DFT results

Task: estimate the one-shot HSE06 on r²SCAN+rVV10 orbitals and geometries result for an unsupported (101) nanosheet comprising 6 cationic layers of t-HfO2 (P42/nmc) (indexed on a 3.6 × 3.6 × 5.2 Å cell, bare, doped with 1 Ce for Hf per 45 Å² cell, dopants in the second cation layer) (remark: the same calculation in r2SCAN+rVV10 missed its lab check; the doped film is only metastable).
Answer: segregation energy from the film's middle (negative if favorable) -0.047 eV per Ce